Calculated properties

[r²SCAN] Ru (P63/mmc), cleavage through a sheet of interstitial H in the (0001) plane, 7.9 H per nm² or 1 per 2 primitive cells of the plane, neutral cell, cut between atomic planes 2.13 Å apart, with H in the crystal before cleaving: partial charge on hydrogen from Bader analysis = -0.22 e, minimum H-Ru distance = 1.942 Å, expansion perpendicular to the sheet = 0.04 Å
[HSE06 ΔSCF on r2SCAN geometries] amorphous In-Ga-Zn oxide (In:Ga:Zn = 1:2:1), Ga atom (with a share of the trapped electrons; neighbours O at 1.89, 1.93 and 1.96 Å; nearest metal Ga at 2.44 Å; 1.55 Å from the defect) at an O vacancy (charge 0; the missing O was bonded to 2 Ga and 1 Zn; nearest metals Ga at 1.6 Å, Ga at 1.9 Å, Zn at 2.6 Å, Ga at 3.0 Å and Ga at 3.1 Å) (remark: not checked against measurements; a learned potential made the glass): Ga 2p BE shift vs. mean Ga BE of the defect-free film = -0.07 eV
[HSE06-D3(BJ)//r2SCAN+rVV10] MgF2(110), ligand transfer F* + SiCl4 → Cl* + SiFCl3, which hands Cl to a top Mg atom (originally bonded to 5 F), 1.58 nm² cell (remark: not checked against measurements): E_ads of the reactant prior to reaction (more negative = stronger binding) = -0.81 eV, reaction energy to the adsorbed products, referenced to the separated reactants, excluding desorption = -0.47 eV
[RPBE ΔSCF on r2SCAN+rVV10 geometries] clean Ta(110) surface, Ru atom (in C8H10O2Ru; bonded to 6 C, and to 3 Ta of the surface) of the adsorbed product of the step Ru(dmbd)(CO)3 → Ru(dmbd)(CO)2* + CO* (dmbd = 2,3-dimethylbutadiene), at a coverage of 0.81/nm² (remark: its lab check passed, but had no case like this; its calibration, in a metal, may not carry over; the product may have lower forms; less sure for a transition metal in a compound): binding energy of the Ru 3d5/2 photoemission line (zero at the Fermi level, calibrated using one measured line) = 280.04 eV
[r2SCAN+rVV10] clean Cu(110) surface, C atom (in C6H5CoO; bonded to H, 2 C and Co, and to Cu of the surface; one of 2 alike) of the adsorbed product of the step CoCp(CO)2 → Co(C5H5)(CO)* + CO*, at a coverage of 0.93/nm² (remark: the product may have lower forms): d_C-H = 1.09 Å, min. C-C bond distance = 1.42 Å, longest C-C bond distance = 1.45 Å, d_C-Co = 2.17 Å, C–Cu bond length to the surface = 2.25 Å, height above the topmost non-hydrogen atom of the adsorbate-free surface = 2.2 Å
[r2SCAN+rVV10//rev-vdW-DF2] the reaction O2* → 2 O* on Rh(211) precovered with 1.7 (EtCp) per nm², 1.78 nm² cell (remark: not checked against measurements; it may split as it lands; the slab's lower magnetic state isn't used): reaction energy E_rxn, non-interacting separate adsorbates = -2.77 eV
[r2SCAN+rVV10] InGaZnO4 (amorphous, surface OH: 6.9 nm⁻²), band of the O-H stretch of weakly hydrogen-bonded OH bonded to two Zn (one mode per cell) at the reacting site before the step O-HfCl3* + H2O → O-HfCl2(OH)* + HCl (earlier: HfCl4 binds at O-H and loses Cl as HCl), 1.2 nm² supercell (remark: such values missed their lab check in r2SCAN+rVV10; one small patch, and a learned potential made the glass; other bonds also changed, which the equation doesn't show; rough for a hydrogen-bonded group): 0→1 transition wavenumber (Morse oscillator estimate) = 3536 cm^-1
[r2SCAN ΔSCF on r2SCAN+rVV10 geometries] OH–Si(111) with 100% coverage of the atop sites, Mo atom (in Cl2MoO2; bonded to 2 O and 2 Cl, and to 2 O of the surface) of reacted MoO2Cl2 (split into Cl2MoO (on O) and O (on Si)), at a coverage of 0.87/nm² (remark: not checked against measurements; an idealized termination; other products may be lower; less sure, as electrons probably drifted into a level that the hole pulls down; less sure for a transition metal in a compound): Mo 3d5/2 core-level shift (CLS) referenced to Mo with 2 O and 2 Cl neighbors in the free MoO2Cl2 molecule = -5.10 eV, final-state term of ΔE_B(Mo 3d5/2) relative to Mo coordinated to 2 O and 2 Cl in gaseous MoO2Cl2 = -1.88 eV
[transition-state theory with Eckart tunneling on CCSD(T)//ωB97X-D3(BJ)] the gas-phase protolysis Al(C2H5)I2 + HI → AlI3 + C2H6 (remark: the same calculation in ωB97M-V missed its lab check on rates; its basis overbinds saddles with such heavy atoms, so the barrier is probably too low): log10 of the high-pressure-limit rate constant (cm³ molecule⁻¹ s⁻¹) at 100 °C = -16.6, log10 of the high-pressure-limit rate constant (cm³ molecule⁻¹ s⁻¹) at 200 °C = -16.1, log10 of the high-pressure-limit rate constant (cm³ molecule⁻¹ s⁻¹) at 300 °C = -15.7, log10 of the high-pressure-limit rate constant (cm³ molecule⁻¹ s⁻¹) at 400 °C = -15.4
[PBEsol ΔSCF on r2SCAN+rVV10 geometries] clean Al(111) surface, C atom (in C4F4; bonded to C, and to 3 Al of the surface) of reacted hexafluorobutadiene (split into 2 × F (on Al) and C4F4 (on Al)), at a coverage of 0.91/nm² (remark: not checked against measurements; other products may be lower): C 1s binding energy shift with respect to C bound to 2 F and another C in gaseous C4F6 (adsorbate-free surface's work function added) = -9.17 eV
[RPBE//r2SCAN+rVV10] clean Ge(111)-2×2 adatom surface, neutral S atom on Ge's site, surface cell area 1.66 nm² (remark: r2SCAN+rVV10 missed its lab check; the dopant has lost some of that site's bonds): segregation energy from the sixth atomic layer to an adatom site, negative if favourable = -1.39 eV
[r²SCAN] 4H-carborundum, germanium–nitrogen complex (Ge_Si–N_C), 4H polytype, charge +1, on the Si site with 4 C at 1.89 to 1.90 Å and the C site with 4 Si at 1.88 to 1.90 Å, atom: Ge with 3 C at 1.93 Å and 1 N at 2.03 Å, part of the defect: ground-state Bader charge of Ge = 1.57 e
[ωB97M-V/SMD//B3LYP-D4] transition state 2 of the SiF3-NHBH2 + HF2⁻ reaction in aqueous solution (Si–N scission, cluster model of SiBN), 3 further explicit waters, etchant at 1 mol/L, associative path; at this point: H transfer: WBI(Si–N_leaving) = 0.51, IAO net charge q(Si) of the central atom = 2.05 e, partial charge on the leaving nitrogen from intrinsic atomic orbital analysis = -0.93 e
[HSE06] monoclinic hafnium dioxide (P2_1/c), tantalum–yttrium complex (Ta_Hf–Y_Hf), charge +1, spin 1/2, about C1 symmetry, nucleus: Hf with 7 O at 2.03 to 2.29 Å, 2.14 Å from the atom with the most spin (remark: the isotropic part lacks core polarization): ¹⁷⁷Hf A-tensor eigenvalue of smallest magnitude = -16.5 MHz, ¹⁷⁷Hf HFC principal value A_ii (second largest in magnitude) = -17.5 MHz, ¹⁷⁷Hf principal hyperfine coupling constant (largest in magnitude) = -19.4 MHz
[r²SCAN] ordered Hf0.5Zr0.5O2 (Pc), aluminum–carbon complex (Al_Zr–C_O), polar orthorhombic phase, alternating Hf and Zr (001) planes, +3 charge state, 3-fold coordinated O site, C1 symmetry: mean separation of the defect's carbon atom from 2 neighbouring oxygen atoms = 1.300 Å, mean separation of the defect's aluminum atom from 3 neighbouring oxygen atoms = 1.831 Å, net integrated spin magnetization = 0 Bohr magnetons
[r2SCAN on HSE06 geometries] argutite (germanium oxide), cobalt replacing germanium (Co_Ge), charge -2, spin 3/2, about D2h symmetry, nucleus: O with 3 Ge at 1.87 to 1.90 Å, 4.46 Å from the atom with the most spin, mean of 8 alike: eQV_zz/h at the ¹⁷O nucleus = 7.90 MHz, integrated spin magnetization in the atom's Voronoi volume = 0.002 electrons
[GGA-PBEsol] hydroxylated α-cristobalite SiO2(101) (single silanols, 4.9 OH/nm²), band of the O-H stretch of OH bonded to Ru and Si (one mode per cell) at the reacting site after the step O-Ru(C5H5)* + H2O → O-Ru(OH)* + CpH (earlier: RuCp2 binds at O-H and loses Cp as CpH), 1.6 nm² supercell (remark: not checked against measurements; the product may have lower forms): IR intensity per cell with the field normal to the surface = 34 km/mol
[G0W0@ωB97X-D3(BJ)//ωB97X-D3(BJ)] gaseous Hf(OMe)4(NMe3), name: tetramethoxo(trimethylamine)hafnium (remark: not checked against measurements): electron binding energy of occupied level 7, numbered downward from the highest with degenerate levels taken together = 13.5 eV, electron binding energy of occupied level 8, numbered downward from the highest with degenerate levels taken together = 14.3 eV, electron binding energy of occupied level 9, numbered downward from the highest with degenerate levels taken together = 14.5 eV, electron binding energy of occupied level 10, numbered downward from the highest with degenerate levels taken together = 14.8 eV, electron binding energy of occupied level 11, numbered downward from the highest with degenerate levels taken together = 14.9 eV, electron binding energy of occupied level 12, numbered downward from the highest with degenerate levels taken together = 14.9 eV
[PBEsol on r2SCAN geometries] tantalum mononitride (TaN) (P-62m), vacancy-mediated migration of potassium, substitutional on the Ta site, paired with V_Ta (remark: not checked against measurements; may not be converged with the cell's size): binding energy of the solute–vacancy pair (positive values mean binding) = 1.09 eV
[HISS] N on O's site near the interface of amorphous HfO2 on amorphous InGaZn4O7, 2.7 Å into the amorphous InGaZn4O7 from interface 1 (remark: one site in one model; the glass itself may hold the carrier; includes a wider rearrangement of the stack; an unsure charge correction; its depth differs with its charge; the same calculation in HSE06 missed its lab check): E_t − E_v (+4/0), a-InGaZn4O7 = 2.79 eV, E_t − E_v (+4/-1), a-InGaZn4O7 = 2.75 eV
[RPBE on r2SCAN geometries] titanium disilicide (TiSi2) (Fddd), rhenium replacing titanium (Re_Ti), chemical potentials bounded by the elemental phases or spontaneous vacancy formation, competing compounds not considered (remark: not checked against measurements): Re impurity formation energy in the Ti-rich limit, referenced to bulk Re = 0.48 eV, Re impurity formation energy in the Si-rich limit, referenced to bulk Re = -1.07 eV
[r²SCAN] niobium trialuminide (NbAl3) (I4/mmm), B bound to the Al vacancy, lowest-energy V_Al site, B coordination: 4 Nb + 8 Al, incl. E_f(V_Al), μ_B from B2H6 with H2 released, μ_Al from pure Al (remark: not checked against measurements): solution energy without ZPE correction = 2.07 eV, heat of solution with zero-point correction = 1.67 eV
[binary-encounter-Bethe (BEB) theory on G0W0 levels//ωB97X-D3(BJ)] gaseous SiCl(OMe), name: chloro(methoxo)silicon (remark: not checked against measurements): electron energy at the ionization cross section maximum = 72 eV
[r2SCAN+rVV10 + harmonic transition-state theory on rescaled r2SCAN geometries and vibrations] TiB2 (P6/mmm), F migration by the interstitial mechanism, in the slowest direction, along [001] (remark: not checked against measurements; most of the impurity would be trapped at vacancies, so a measured diffusivity would be lower): base-10 logarithm of the diffusivity D (m²/s) at 100 °C = -38.2, base-10 logarithm of the diffusivity D (m²/s) at 400 °C = -23.7, base-10 logarithm of the diffusivity D (m²/s) at 800 °C = -17.0, activation energy for diffusion from the Arrhenius slope at 400 °C = 2.40 eV, base-10 logarithm of the Arrhenius prefactor for diffusion in m²/s at 400 °C = -5.7
[HSE06 on r2SCAN geometries] amorphous InGaZnO_x (In/Ga/Zn molar ratio 3/1/1), Zn atom (bonded to 4 O; 3.41 Å from the defect) at an O vacancy (charge +2; the missing O was bonded to 2 In and 1 Ga; nearest metals Ga at 2.1 Å, In at 2.2 Å, In at 2.3 Å, In at 3.1 Å and Zn at 3.4 Å) (remark: such values missed their lab check; a learned potential made the glass): ⁶⁷Zn quadrupole coupling C_Q (eQV_zz/h) = 35.4 MHz
[r²SCAN] amorphous Ga-Zn oxide (Ga:Zn = 1:2), Zn atom (bonded to 4 O; 3.61 Å from the defect) at an O vacancy (charge 0; the missing O was bonded to 2 Ga and 1 Zn; nearest metals Zn at 1.5 Å, Ga at 1.9 Å, Ga at 2.4 Å, Ga at 2.9 Å and Zn at 3.2 Å) (remark: not checked against measurements; a learned potential made the glass; includes a lasting rearrangement of the glass; with the core hole its sign may differ): Zn 1s binding energy shift in the initial-state approximation, relative to the Zn mean in the pristine film = -0.53 eV, change in the atom's initial-state Zn 1s binding energy on introducing the defect = -0.36 eV
[ωB97M-V/SMD//B3LYP-D4] Si–Ge bond cleavage in SiH2(GeH3)-GeH3 (a cluster model of SiGe) by aqueous F⁻ in the presence of NH4⁺, associative route in 1 M pre-associated etchant with 3 extra explicit solvent waters (remark: this method missed its lab check; no saddle was found, so a constrained structure stands in for it): electronic energy of the second saddle point (Si-Ge breaking) relative to the separated-reactant asymptote = 19.0 kJ mol⁻¹, electronic energy of transition state 3, where the silicon–oxygen bond forms, relative to infinitely separated reactants = 23.1 kJ mol⁻¹
[HSE06] an Al vacancy near the interface of SiO2 on the polar faces of Al0.25Ga0.75N, 3.1 Å into the Al0.25Ga0.75N from interface 1, the metal face, (0001), of Al0.25Ga0.75N against SiO2, at a site bonded to 4 N (remark: one site in one model): total spin magnetization in charge state 0 = 3 Bohr magnetons, shortest N–N internuclear distance across the vacancy with defect charge q = 0 = 3.41 Å, maximum Hirshfeld spin moment on a single atom (N), charge state 0 = 0.81 Bohr magnetons
[HSE06 at r2SCAN's lattice] theta-aluminium oxide (C2/m), silicon replacing aluminum (Si_Al), q = +1, point group Cs: mean separation of the defect's silicon atom from 4 neighbouring oxygen atoms = 1.646 Å
[r²SCAN] HfO2:La,V (3.12 and 3.12 cat%, respectively) in the monoclinic P21/c phase, relaxed lattice parameters and positions (zero stress), one Hf30LaVO64 SQS, no configurational averaging: mean static dielectric constant at fixed strain = 20.0, smallest eigenvalue of the static ε_r tensor at zero strain change = 15.8, intermediate principal low-frequency dielectric constant at constant strain, ionic plus electronic = 20.8, largest principal low-frequency dielectric constant, clamped (fixed strain) = 23.4
[r²SCAN] zirconium disilicide (ZrSi2) (Cmcm), interstitial argon diffusion, ground state Ar on an Si site with that Si atom ejected, highest saddle for diffusion in the (010) plane, Ar coordinated by 2 Zr and 6 Si, host Si relaxed off lattice sites: minimum Ar-Zr distance = 2.51 Å, minimum Ar-Si distance = 2.74 Å, off-center displacement of Ar from the vacancy at the nearest ideal Si site = 0.92 Å
[r2SCAN+rVV10] an antiparallel bilayer of CdI2-type ZnBr2 with its upper layer shifted 1/6 of the cell's long diagonal from AbC CbA stacking, sites lettered from the bottom, anions in capitals, AbC AcB is at 1/3 (remark: not checked against measurements): ΔE vs. AbC AcB stacking = 33.14 meV per unit cell, interlayer gap Δz between the interfacial atomic planes = 3.619 Å, potential step (top vacuum minus bottom vacuum) = -0.3 mV